## ordered K0.5Na0.5Br (No. 164), on the lattice of KAgBr2
r2SCAN results
CBM effective mass: 0.35 m0

## ordered Ga0.25Al0.75N (No. 6), -3% uniaxial strain along [100], other dimensions held
PBE results
CBM effective mass: 0.28 m0

## wurtzite AlSb
r2SCAN results
remark: doubtful
CBM effective mass: 0.16 m0
experiment: AlSb (F-43m): electron mass = 0.3 m_e (optical)

## WMoO6 (Pmm2), +0.5% biaxial strain in the (010) plane
PBE results
remark: doubtful: the gap is so narrow that the bands may be inverted
CBM effective mass: 0.23 m0